Calculated properties

B20 cobalt monogermanide [P2₁3], neutral V_{Ge}, 32-atom cell, Co-rich | DFT-PBEsol | E_form 1.46 eV
monoclinic cupric fluoride, (001)-oriented surface, 9.4 Å film | DFT-PBE | work function Φ 7.24 eV